Computed values

Crystal; Functional; Remark; AR [fΩ m²]; Mean electron reflection probability [%]; Ballistic Landauer conductance per unit area [×10¹⁵ S/m²]
Σ31 (651)[-111] symmetric tilt grain boundary in bcc Ta; PBEsol+SOC + Landauer transport; "the same calculation in r2SCAN missed its lab check; may depend on the cell's size"; 0.505; 46.9; 0.9294
Σ19 (116)[1-10] symmetric tilt grain boundary in fcc Cu; LAK + Landauer transport; "the same calculation in r2SCAN missed its lab check; may include another fault beside the boundary; a lower structure may exist; may depend on the cell's size"; 0.138; 13.4; 0.9729